Simulation summary

When an O vacancy near the interface of SiO2 on relaxed Si0.25Ge0.75(001) (1.4 Å into the amorphous SiO2 from interface 1, total charge 0, reaction: Si-Si + H2 → Si-H + H-Si) is calculated with HSE06 (remark: one path at one site in one model; not checked against measurements), the ΔETS vs. neutral site + H₂(g) is 2.71 eV.